Simulation summary

α-Al2O3, magnesium at the aluminum position next to gallium at the aluminum position, charge 0, spin 1/2, about C1 symmetry, nucleus: Al with 6 O at 1.83 to 2.00 Å, 1.95 Å from the atom with the most spin / DD-PBE0 on HSE06 geometries / quadrupole coupling constant C_Q(²⁷Al) 3.68 MHz / local spin population from Voronoi analysis -0.006 electrons
wurtzite AlN [P63mc], Cd on Al's site, charge 0, spin 1/2, about C3v symmetry, nucleus: Al with 4 N at 1.89 to 1.90 Å, 2.8 Å from the atom with the most spin / PBEsol on HSE06 geometries / quadrupole coupling constant C_Q(²⁷Al) 1.57 MHz / local spin population from Voronoi analysis -0.001 electrons